HSE06 hybrid DFT gives Ag on Si's site in diamond cubic Si (space group Fd-3m) (charge 0, spin 1/2, about Cs symmetry, nucleus: Si with 4 Si at 2.35 to 2.36 Å, 3.78 Å from the atom with the most spin, mean of 4 alike) (remark: not the lowest state that a search found; not HSE06's ground state; may be spin-contaminated; sensitive to the k-mesh; rough, as it's sensitive to the k-mesh; the isotropic part lacks core polarization) a ²⁹Si A-tensor principal component of least magnitude of -15.8 MHz, a ²⁹Si hyperfine parameter A_2 (principal values ordered by magnitude) of -16.4 MHz and a ²⁹Si A-tensor eigenvalue of greatest magnitude of -29.5 MHz.